DFT results

underdense amorphous InGaZnO₄ of density 5.24 g/cm³, In atom (bonded to 5 O; 3.74 Å from the defect) at an O vacancy holding one H (charge +1; as H on metal; the missing O was bonded to 1 In, 1 Ga and 1 Zn; nearest metals Ga at 1.5 Å, Zn at 2.4 Å, In at 3.3 Å, Zn at 3.4 Å and Zn at 3.4 Å) | LAK on r2SCAN geometries (remark: such values missed their lab check, which had only other elements; a learned potential made the glass) | quadrupole coupling C_Q of ¹¹⁵In 213 MHz